When the reaction CHC(O)CHCC* + O* → CCCHC(C)O* + OH* on Rh(100) is calculated with harmonic transition-state theory on rev-vdW-DF2 (remark: this method missed its lab check on barriers), the log10 of the forward rate coefficient in s⁻¹ per surface site at 200 °C, for unit coverages of the reactants is 5.3, the log10 of the forward rate coefficient in s⁻¹ per surface site at 300 °C, for unit coverages of the reactants is 6.7, the log10 of the forward rate coefficient in s⁻¹ per surface site at 400 °C, for unit coverages of the reactants is 7.7 and the log10 of the reverse rate constant in s⁻¹ at 300 °C, per site at unit coverages is 5.4. We ran harmonic transition-state theory on r²SCAN+rVV10//rev-vdW-DF2 on the reaction Ti(C6H6)* → Ti(cyclo[CCHCHCHCHCH])* + H* on Si/Ti-terminated C54-TiSi2(131) (axes a < b < c) (remark: the same calculation in rev-vdW-DF2 missed its lab check on barriers) and found that its log10 kf(200 °C) in s⁻¹ is 3.7, its log10 kf(300 °C) in s⁻¹ is 5.3, its log10 kf(400 °C) in s⁻¹ is 6.4 and its log10 of the reverse rate constant in s⁻¹ at 300 °C, per site at unit coverages is 7.6. When the reaction Zr(CH3O)(MeCp)2(CH3)* → Zr(CH3O)(MeCp)2* + CH3* on Al-terminated D023-ZrAl3(110) is calculated with harmonic transition-state theory on RPBE//rev-vdW-DF2 (remark: the reactant is unbound in this method, so this means little), the log10 kf(200 °C) in s⁻¹ is 7.1, the log10 kf(300 °C) in s⁻¹ is 8.2 and the log10 kf(400 °C) in s⁻¹ is 8.9. When CH4* → CH3* + H* on Si-terminated Mo3Si(110) with 7.4 CH3 nm⁻² preadsorbed (1.35 nm² of surface per periodic cell) is calculated with harmonic transition-state theory on rev-vdW-DF2 (remark: this method missed its lab check on clean surfaces' barriers; the layer has a lower arrangement that the search missed; the barrier may be too high, as the path starts above the reactants' lowest state; the layer rearranges into a higher form than its reference, and a lower one may exist), the log10 kf(200 °C) in s⁻¹ is -3.0, the log10 kf(300 °C) in s⁻¹ is -0.8, the log10 kf(400 °C) in s⁻¹ is 0.7 and the log10 of the reactive sticking probability at 300 °C, assuming no blocking by the layer is -12.5. We ran harmonic transition-state theory on optB88-vdW//rev-vdW-DF2 on the surface step Al(CH3)Cl* → AlCl* + CH3* on aluminum/copper-terminated η2-CuAl(001), cell axes b < c < a (remark: the same calculation in rev-vdW-DF2 missed its lab check on barriers) and found that its log10 kf(200 °C) in s⁻¹ is 5.8, its log10 kf(300 °C) in s⁻¹ is 7.0, its log10 kf(400 °C) in s⁻¹ is 7.8 and its log10 of the reverse rate constant in s⁻¹ at 300 °C, per site at unit coverages is 7.4. We ran harmonic transition-state theory on rev-vdW-DF2 on surface Rh(CH2CHCH2)(CO)2 splitting into Rh(CO)2 and CH2CHCH2, all adsorbed, on Al/Rh-terminated RhAl(110) precovered with 2.0 CH2CHCH2 per nm² (1.01 nm² of surface per periodic cell) (remark: this method missed its lab check on clean surfaces' barriers; the saddle has no imaginary mode on a rigid slab; the saddle is mainly another motion than the bond's breaking; may be too fast, as any rise to the separated fragments isn't counted) and found that its log10 kf(200 °C) in s⁻¹ is 6.1, its log10 kf(300 °C) in s⁻¹ is 7.3, its log10 kf(400 °C) in s⁻¹ is 8.2 and its log10 of the reactive sticking probability at 300 °C, assuming no blocking by the layer is 0.0. We ran harmonic transition-state theory on RPBE//rev-vdW-DF2 on the reaction AlCpI2* → AlI2* + (Cp)* on Al/Cu-terminated θ-CuAl2(101) and found that its log10 kf(200 °C) in s⁻¹ is 7.6, its log10 kf(300 °C) in s⁻¹ is 8.4, its log10 kf(400 °C) in s⁻¹ is 9.0, its log10 of the reverse rate constant in s⁻¹ at 300 °C, per site at unit coverages is 10.0 and its common logarithm of the reaction probability per molecule striking the surface from the gas at 300 °C is -4.1. When the reaction Ni(CH2CHCH2)(Cp)* → Ni(cyclo[CCHCHCHCH])(CH2CHCH2)* + H* on Ni/Si-terminated NiSi(111) precovered with 5.2 Cl per nm² (1.16 nm² of surface per periodic cell) is calculated with harmonic transition-state theory on rev-vdW-DF2 (remark: this method missed its lab check on clean surfaces' barriers; the layer rearranges into a higher form than its reference, and a lower one may exist; the search may have missed a lower arrangement of the layer; may be too fast, as any rise to the separated fragments isn't counted), the log10 kf(200 °C) in s⁻¹ is 1.7, the log10 kf(300 °C) in s⁻¹ is 3.4, the log10 kf(400 °C) in s⁻¹ is 4.6 and the log10 of the reactive sticking probability at 300 °C, assuming no blocking by the layer is -8.0. We ran harmonic transition-state theory on rev-vdW-DF2 on the reaction MoH2(EtCp)2* → MoH2(cyclo[C(CHCH3)CHCHCHCH])(EtCp)* + H* on Mo(110) precovered with 9.1 O per nm² (1.75 nm² of surface per periodic cell) (remark: this method missed its lab check on clean surfaces' barriers; an adsorbate's ring lies on the surface, and has nearly left its metal; may be too fast, as any rise to the separated fragments isn't counted) and found that its log10 kf(200 °C) in s⁻¹ is 8.7, its log10 kf(300 °C) in s⁻¹ is 9.3 and its log10 kf(400 °C) in s⁻¹ is 9.7. When the reaction RuO(EtCp)* → RuO* + (EtCp)* on Ru(10-15) is calculated with harmonic transition-state theory on optB88-vdW//rev-vdW-DF2 (remark: the same calculation in rev-vdW-DF2 missed its lab check on barriers; an adsorbate's ring lies on the surface, and has nearly left its metal; the barrier may be too low, as DFT didn't follow the whole path), the log10 kf(200 °C) in s⁻¹ is 10.9, the log10 kf(300 °C) in s⁻¹ is 11.3 and the log10 kf(400 °C) in s⁻¹ is 11.6. We ran harmonic transition-state theory on rev-vdW-DF2 on the dissociation of adsorbed SiH3Cl into adsorbed SiH2Cl and adsorbed H on the Si-terminated (011) surface of IrSi (b < a < c setting) precovered with 5.1 F per nm² (1.57 nm² of surface per periodic cell) (remark: this method missed its lab check on clean surfaces' barriers; it may split as it lands) and found that its log10 kf(200 °C) in s⁻¹ is 11.2, its log10 kf(300 °C) in s⁻¹ is 11.3 and its log10 kf(400 °C) in s⁻¹ is 11.4. We ran harmonic transition-state theory on rev-vdW-DF2 on the reaction Ta(CH3)3(NH3)Cl2* → Ta(CH3)3Cl2* + NH3* on N-terminated ε-TaN(10-11) (remark: this method missed its lab check on barriers) and found that its log10 kf(200 °C) in s⁻¹ is 9.4, its log10 kf(300 °C) in s⁻¹ is 10.4, its log10 kf(400 °C) in s⁻¹ is 11.1 and its log10 of the reverse rate constant in s⁻¹ at 300 °C, per site at unit coverages is -0.5. We ran harmonic transition-state theory on rev-vdW-DF2 on NiCl2* → NiCl* + Cl* on δ-Ni2Si(100) (b < a < c), Ni-terminated, 5.7 I nm⁻² precoverage (1.05 nm² of surface per periodic cell) (remark: this method missed its lab check on clean surfaces' barriers; it may split as it lands; the barrier may be too low, as DFT didn't follow the whole path) and found that its log10 kf(200 °C) in s⁻¹ is 2.9, its log10 kf(300 °C) in s⁻¹ is 4.5 and its log10 kf(400 °C) in s⁻¹ is 5.7. We ran harmonic transition-state theory on RPBE//rev-vdW-DF2 on the dissociation of adsorbed SiHCl3 into adsorbed SiCl3 and adsorbed H on the Si-terminated (011) surface of PtSi (b < a < c setting) precovered with 17.7 Pt per nm² (1.58 nm² of surface per periodic cell) (remark: an adsorbed state may be short-lived; it may split as it lands; the saddle is mainly another motion than the bond's breaking; may be too fast, as any rise to the separated fragments isn't counted; the reactant is unbound in this method, so this means little) and found that its log10 kf(200 °C) in s⁻¹ is 11.9, its log10 kf(300 °C) in s⁻¹ is 11.9 and its log10 kf(400 °C) in s⁻¹ is 12.0. We ran harmonic transition-state theory on r²SCAN+rVV10//rev-vdW-DF2 on the reaction HI* → H* + I* on Al-terminated Al3Ta(110) precovered with 6.5 I per nm² (1.4 nm² cell) (remark: the same calculation in rev-vdW-DF2 missed its lab check on clean surfaces' barriers; the layer has a lower arrangement that the search missed) and found that its log10 kf(200 °C) in s⁻¹ is 5.2, its log10 kf(300 °C) in s⁻¹ is 6.5, its log10 kf(400 °C) in s⁻¹ is 7.4 and its log10 of the reactive sticking probability at 300 °C, assuming no blocking by the layer is -5.9. When the reaction SiHCl3* → SiHCl2* + Cl* on Si-terminated MnP-type RhSi(011) (axes b < a < c) precovered with 20.2 Rh per nm² (1.58 nm² of surface per periodic cell) is calculated with harmonic transition-state theory on r²SCAN+rVV10//rev-vdW-DF2 (remark: the same calculation in rev-vdW-DF2 missed its lab check on clean surfaces' barriers; an adsorbed state may be short-lived; it may split as it lands; the saddle is mainly another motion than the bond's breaking), the log10 kf(200 °C) in s⁻¹ is 11.2, the log10 kf(300 °C) in s⁻¹ is 11.4 and the log10 kf(400 °C) in s⁻¹ is 11.6. We ran harmonic transition-state theory on rev-vdW-DF2 on the reaction Ir(EtCp)(cod)* → Ir(cyclo[CCH2CH2CHCHCH2CH2CH])(EtCp)* + H* on Ir(211) (cod: 1,5-cyclooctadiene) (remark: this method missed its lab check on barriers; an adsorbate's ring lies on the surface, and has nearly left its metal) and found that its log10 kf(200 °C) in s⁻¹ is 11.9, its log10 kf(300 °C) in s⁻¹ is 12.2, its log10 kf(400 °C) in s⁻¹ is 12.4 and its log10 of the reverse rate constant in s⁻¹ at 300 °C, per site at unit coverages is -3.3. We ran harmonic transition-state theory on RPBE//rev-vdW-DF2 on CH3CCH2* → CH2CCH2* + H* on the Al-terminated NiAl(100) surface and found that its log10 kf(200 °C) in s⁻¹ is 2.8, its log10 kf(300 °C) in s⁻¹ is 4.6, its log10 kf(400 °C) in s⁻¹ is 5.8 and its log10 of the reverse rate constant in s⁻¹ at 300 °C, per site at unit coverages is 1.2. When CHNH2* → CNH2* + H* on the Al-terminated Ni2Al3(10-11) surface is calculated with harmonic transition-state theory on rev-vdW-DF2 (remark: this method missed its lab check on barriers), the log10 kf(200 °C) in s⁻¹ is -0.7, the log10 kf(300 °C) in s⁻¹ is 1.8, the log10 kf(400 °C) in s⁻¹ is 3.6 and the log10 of the reverse rate constant in s⁻¹ at 300 °C, per site at unit coverages is 0.8. We ran harmonic transition-state theory on rev-vdW-DF2 on SiF3CH3(ads) → SiF2CH3(ads) + F(ads) on tetragonal MoSi2(110) (Mo/Si termination) (remark: this method missed its lab check on barriers; DFT didn't follow the whole path) and found that its log10 kf(200 °C) in s⁻¹ is 5.6, its log10 kf(300 °C) in s⁻¹ is 6.8, its log10 kf(400 °C) in s⁻¹ is 7.6, its log10 of the reverse rate constant in s⁻¹ at 300 °C, per site at unit coverages is 6.2 and its common logarithm of the reaction probability per molecule striking the surface from the gas at 300 °C is -5.8. When the surface reaction CoCl2* → CoCl* + Cl* on CoAl (110), Al/Co-terminated, carrying 6.6 Cl per nm² beforehand (0.91 nm² of surface per periodic cell) is calculated with harmonic transition-state theory on rev-vdW-DF2 (remark: this method missed its lab check on clean surfaces' barriers; the saddle has no imaginary mode on a rigid slab), the log10 kf(200 °C) in s⁻¹ is 6.4, the log10 kf(300 °C) in s⁻¹ is 7.5, the log10 kf(400 °C) in s⁻¹ is 8.2, the log10 of the reverse rate constant in s⁻¹ at 300 °C, per site at unit coverages is 9.4 and the log10 of the reactive sticking probability at 300 °C, assuming no blocking by the layer is 0.0. We ran harmonic transition-state theory on optB88-vdW//rev-vdW-DF2 on SiIN(CH3)2* → SiN(CH3)2* + I* on the Si-terminated Mo5Si3(110) surface (remark: the same calculation in rev-vdW-DF2 missed its lab check on barriers) and found that its log10 kf(200 °C) in s⁻¹ is 10.9, its log10 kf(300 °C) in s⁻¹ is 11.3, its log10 kf(400 °C) in s⁻¹ is 11.5 and its log10 of the reverse rate constant in s⁻¹ at 300 °C, per site at unit coverages is 4.4. When the reaction Ru(acac)2* + H* → Ru(acac)* + Hacac* on Al/Ru-terminated RuAl(110) (Hacac: acetylacetone (enol), acac: acetylacetonate) is calculated with harmonic transition-state theory on rev-vdW-DF2 (remark: this method missed its lab check on barriers; the saddle is only one stage's, and another may be higher; DFT didn't follow the whole path), the log10 of the forward rate coefficient in s⁻¹ per surface site at 200 °C, for unit coverages of the reactants is -11.1, the log10 of the forward rate coefficient in s⁻¹ per surface site at 300 °C, for unit coverages of the reactants is -6.8, the log10 of the forward rate coefficient in s⁻¹ per surface site at 400 °C, for unit coverages of the reactants is -3.8 and the log10 of the reverse rate constant in s⁻¹ at 300 °C, per site at unit coverages is -2.1. When the reaction Si2Cl6* → 2 SiCl3* on Si-terminated CoSi2(111) precovered with 2.7 (EtCp) per nm² (1.49 nm² of surface per periodic cell) is calculated with harmonic transition-state theory on r²SCAN+rVV10//rev-vdW-DF2 (remark: the same calculation in rev-vdW-DF2 missed its lab check on clean surfaces' barriers; only an estimate, as no saddle converged; may be too fast, as any rise to the separated fragments isn't counted), the log10 kf(200 °C) in s⁻¹ is -19.6, the log10 kf(300 °C) in s⁻¹ is -13.7, the log10 kf(400 °C) in s⁻¹ is -9.5 and the log10 of the reactive sticking probability at 300 °C, assuming no blocking by the layer is -27.1.